Computed values

When Ta<sub>3</sub>Hf (Fm-3m) is calculated with BEEF-vdW, the volume is 19.2 Å³/atom.
When AlCuLa (P-6m2) is calculated with GGA-PBEsol, the volume is 21.8 Å³/atom.
We ran HSE on Al<sub>2</sub>BeSiN<sub>4</sub> (I-42m) and found that its volume is 9.4 Å³/atom.
We ran GGA-PBEsol on Mg<sub>2</sub>C (Fm-3m) ((001)-plane biaxial strain: -0.75%) and found that its volume is 13.1 Å³/atom.
When Al<sub>4</sub>Ag<sub>2</sub>PtIr (P4mm) (uniaxially strained by +1.5% along [100]) is calculated with r²SCAN, the volume is 15.2 Å³/atom.
When RuMnScGe<sub>2</sub> (I-4m2) is calculated with MACE-MPA-0 (machine-learned potential), the volume is 16.6 Å³/atom.
When PtZnLa<sub>2</sub>O<sub>6</sub> (R-3) is calculated with r²SCAN, the volume is 12.6 Å³/atom.
We ran MACE-MPA-0 (machine-learned potential) on Pb<sub>3</sub>Ru<sub>4</sub>Mn (I4/mmm) ((001)-plane biaxial strain: +1.6%) and found that its volume is 17.5 Å³/atom.
When PtTiS<sub>4</sub> (P-3m1) is calculated with r2SCAN+D3(BJ), the volume is 19.1 Å³/atom.
We ran HSE on BaMgBi2 (I4/mmm) and found that its volume is 34.4 Å³/atom.
We ran r²SCAN on PdPt<sub>4</sub>MgSb (P4/mmm) and found that its volume is 16.9 Å³/atom.
When ZrGa<sub>2</sub>O<sub>5</sub> (Cmcm) is calculated with SevenNet-l3i5 (machine-learned potential), the volume is 12.6 Å³/atom.
When ordered Sr<sub>2</sub>Zn<sub>0.5</sub>Cd<sub>0.5</sub>Si<sub>2</sub>OS<sub>6</sub> (P-4) is calculated with r2SCAN+D3(BJ)-ATM, the volume is 22.6 Å³/atom.
We ran optPBE-vdW on SnIn<sub>2</sub>P (P6<sub>3</sub>/mmc) and found that its volume is 26.0 Å³/atom.
When AgCuNi (Imma) (pressurized to 4.5 GPa) is calculated with GGA-PBEsol, the volume is 12.5 Å³/atom.
We ran r²SCAN on CaCoIn (Pnma) (at 1 GPa) and found that its volume is 20.3 Å³/atom.